Calculated properties

With r²SCAN, we obtain for zinc-blende cadmium telluride (+3.38% shear, axes [001] and [110]) a lowest optical phonon frequency at Γ (imaginary shown as negative) of 134.9 cm-1.

With r²SCAN, we obtain for LiHg2AlSe4 [I-4] (+3% biaxial strain in the (110) plane) a lowest optical phonon frequency at Γ (imaginary shown as negative) of 26.16 cm-1.

Calculations on Sc2Zr2Cd [I4/mmm] with GGA-PBEsol yield a resistivity ρ at 300 K of 60.9 uOhm cm.

Calculations on HfTa2N [P4/nmm] (pressurized to 4 GPa) with PET-OMat-S (machine-learned potential) (remark: without LO-TO splitting) yield a highest phonon wavenumber at q = 0 (without LO–TO splitting) of 560 cm-1.